Crystal	Space group	Method	Bulk resistivity times mean free path along the axis where the product is largest [×10⁻¹⁶ Ω m²]
Sr₂InGa₃Al₄	P-4m2, tetragonal	r²SCAN	122